At the RPBE on rescaled r2SCAN geometries level, H at an interstitial site in CuAl2 (copper dialuminide) (I4/mcm) (additional low-lying site, H in 2-fold Al coordination, offset by 1.40 Å from the nearest unrelaxed Al position) (remark: not checked against measurements) shows a ΔE without ZPE vs. the lowest-energy r2SCAN site (H next to 2 Al) of 0.00 eV.